{"formula": "Cs4Ag6S5", "sg": "P31m", "xc": "r2SCAN+rVV10", "distance to the next valence band [eV]": 0.00}
{"formula": "CuAuS4", "sg": "P2/c", "xc": "r2SCAN", "distance to the next valence band [eV]": 0.00}
{"formula": "NaAg2ScBr6", "sg": "R3", "xc": "r2SCAN+rVV10", "distance to the next valence band [eV]": 0.00}
{"formula": "MgTa2S4", "sg": "Imm2", "xc": "r2SCAN", "distance to the next valence band [eV]": 1.70}
{"formula": "LiUVO6", "sg": "P-1", "xc": "r2SCAN", "distance to the next valence band [eV]": 0.01}
{"formula": "KCeAuSe3", "sg": "Cmcm", "xc": "r2SCAN+rVV10", "distance to the next valence band [eV]": 0.10}
{"formula": "LiTlSrBr4", "sg": "P21/m", "xc": "r2SCAN+rVV10", "distance to the next valence band [eV]": 0.00}
{"formula": "Y3NCl6", "sg": "P-1", "xc": "r2SCAN", "distance to the next valence band [eV]": 0.00}
{"formula": "Na2Mg(SO4)2·4H2O", "sg": "P21/c", "xc": "r2SCAN", "distance to the next valence band [eV]": 0.00}
{"formula": "1T-Sc2CCl2", "sg": "P-3m1", "xc": "r2SCAN+rVV10", "distance to the next valence band [eV]": 0.00}
{"formula": "CaAs2O6", "sg": "C2/c", "xc": "r2SCAN", "distance to the next valence band [eV]": 0.46}
{"formula": "YAgTeSe", "sg": "Cmm2", "xc": "r2SCAN+rVV10", "distance to the next valence band [eV]": 0.39}
{"formula": "K2Ca2AsP", "sg": "P4mm", "xc": "r2SCAN+rVV10", "distance to the next valence band [eV]": 0.01}
{"formula": "CdAl2Br6Cl2", "sg": "P-3", "xc": "r2SCAN+rVV10", "distance to the next valence band [eV]": 0.00}
{"formula": "La5As4N", "sg": "I4", "xc": "r2SCAN+rVV10", "distance to the next valence band [eV]": 0.00}
{"formula": "RbLiCN2", "sg": "P2/c", "xc": "r2SCAN", "distance to the next valence band [eV]": 0.22}
{"formula": "Te2Se", "sg": "R3m", "xc": "r2SCAN+rVV10", "distance to the next valence band [eV]": 0.52}
{"formula": "Sr6Bi3Sb", "sg": "P21/c", "xc": "r2SCAN+rVV10", "distance to the next valence band [eV]": 0.00}
{"formula": "MgBeTe2", "sg": "P-4m2", "xc": "r2SCAN+rVV10", "distance to the next valence band [eV]": 0.00}
{"formula": "Ta3SeI3Br4", "sg": "P3m1", "xc": "r2SCAN+rVV10", "distance to the next valence band [eV]": 0.00}
{"formula": "C15H20N4", "sg": "C2/m", "xc": "r2SCAN+rVV10", "distance to the next valence band [eV]": 0.04}
{"formula": "C16H12BrNO3", "sg": "P-1", "xc": "r2SCAN+rVV10", "distance to the next valence band [eV]": 0.36}
{"formula": "Cs2BeGeO4", "sg": "Fddd", "xc": "r2SCAN", "distance to the next valence band [eV]": 0.00}
{"formula": "LiZnAsS4", "sg": "I-4", "xc": "r2SCAN", "distance to the next valence band [eV]": 0.40}